Computed values

With GGA-PBEsol, we obtain for Ca4S3O (Pm-3m) (remark: doubtful: the cell and its end members may not have kept one structure) an enthalpy of mixing ΔH_mix from the Fm-3m end members CaS and CaO of 179.2 meV/atom.